formula, system, functional, "d(H_ads–Cu_surf), shortest [angstrom]", net charge of the adsorbed molecule by Bader charge analysis [e]
clean (111) facet of Cu, "H2O adsorbed on a full inhibitor layer of isopropanol (bound by iPrOH → C3H7O* + ½ H2; 3.4 per nm²), lateral cell area: 1.48 nm²", r2SCAN+rVV10, 2.52, -0.06